DFT results

Formula & Space group & Method & Energy of mixing from Li2CdSiSe3Te and Li2CdSiS3Te in the Cm structure [meV/atom] \\
\hline
Li2CdSiSe2STe & Cm, no. 8 & MACE-MPA-0 (machine-learned potential) & -3.512 \\